Formula; Space group; Functional; E_surf [J m-2]
rhombohedral ordered Mg1.5Cd1.5Rh (0001); R3m; r²SCAN; 0.97